formula  system  method  remark  result
amorphous SiO2 surface with 1.4 free OH/nm²  etch step (*O)3SiF + HF(g) → (*O)2SiF2 + *OH (HF breaking the Si-O back bond), attack on the 1.65 Å bond of the Si with pre-reaction bonds to F (1.58 Å) and O (1.63, 1.63, 1.65 Å), in a cell of 1.45 nm²  rev-vdW-DF2//r²SCAN+rVV10  r2SCAN+rVV10 missed its lab check on barriers; one patch of a glass that a learned potential made; one site of one small amorphous model; other bonds change too; the surface is metastable, as it has a lower form  activation energy from the adsorbed state 1.26 eV; transition-state energy minus the sum of the isolated reactant energies 0.68 eV; reverse activation energy 2.51 eV
otherwise H-saturated Si(001)(2×1)  reaction SiH2Cl* + H* → SiH2* + HCl(g) (elimination from an adsorbed fragment; the group's Cl leaves with the other site's H, and its Si atom bonds to that site) at neighbouring atoms of two dimers in one row (Si-SiH2Cl and Si-H), lateral cell area of 2.36 nm²  RPBE//r²SCAN+rVV10  not checked against measurements  activation barrier from the start of the path 2.67 eV; activation energy of the reverse reaction starting from the adsorbed products 0.96 eV; overall kinetic barrier for reaction and desorption (largest cumulative climb between any state and a later one) 2.76 eV
otherwise H-saturated Si(001)(2×1)  reaction Ge2H5* → GeH* + GeH4(g) (elimination from an adsorbed fragment; the group's GeH3 leaves with one of its own H atoms) at the two atoms of one dimer (Ge-Ge2H5 and Ge-H), lateral cell area of 2.36 nm²  HSE06-D3(BJ)//r²SCAN+rVV10  not checked against measurements; the saddle covers only part of the step  activation barrier from the start of the path 1.54 eV; reverse barrier from an intermediate 0.18 eV; overall kinetic barrier for reaction and desorption (largest cumulative climb between any state and a later one) 1.74 eV